{"formula": "clean copper (100) surface", "case": "ordered monolayer of the alkyne C8H6 (R-C≡CH → RCC* + ½ H2, R = phenyl), Γ = 4.51 molecules nm⁻², 2/cell", "xc": "r²SCAN+rVV10 on rev-vdW-DF2 geometries", "remark": "not checked against measurements", "reaction energy per molecule relative to the uncoated surface and gas-phase molecules (negative = favorable) [eV]": -1.78, "work function of the bare surface [eV]": 4.65}
{"formula": "reaction CH3OH* → CH3* + OH* on Rh(211) precovered with 1.7 (MeCp) per nm²", "case": "cell cross-section 1.78 nm^2", "xc": "optB88-vdW//rev-vdW-DF2", "remark": "the same calculation in rev-vdW-DF2 missed its lab check on clean surfaces' barriers; the layer has a lower arrangement that the search missed; a lower path, on which other bonds change too, may exist", "transition-state energy relative to the adsorbed reactant [eV]": 1.58, "reverse barrier height, E_b,rev, from products at infinite separation on the surface [eV]": 2.50, "E_TS relative to the gas-phase reactant [eV]": 0.71}
{"formula": "aqueous cleavage of the Ge-Ge bond of Ge(OGeH3)(GeH3)2-GeH3 (a cluster model of germanium under its native oxide) by HF", "case": "3 extra explicit H2O, [etchant] = 1 M, direct route, no adduct", "xc": "ωB97M-V/SMD//B3LYP-D4", "remark": "this method missed its lab check; ωB97M-V's barriers for Ge and SiGe are far above those from measured etch rates", "ΔE‡_elec(gas) contribution to ΔG‡ (25 °C) [kJ/mol]": 123.6, "implicit solvation contribution to the free energy barrier at 25 °C [kJ/mol]": -43.2, "ΔZPE‡ at 25 °C [kJ/mol]": 4.2, "thermal contribution to the activation enthalpy (excluding zero-point energy) at 25 °C [kJ/mol]": -0.8, "−TΔS‡ at 25 °C [kJ/mol]": 56.2}
{"formula": "baddeleyite (zirconia)", "case": "La–H defect pair (La_{Zr}–H_{i}), charge -1, spin 1/2, about C1 symmetry, nucleus: Zr with 7 O at 2.06 to 2.28 Å, 3.58 Å from the atom with the most spin", "xc": "PBEsol on HSE06 geometries", "remark": "not checked against measurements; this charge is never the stable one", "e²qQ/h (⁹¹Zr) [MHz]": -17.6}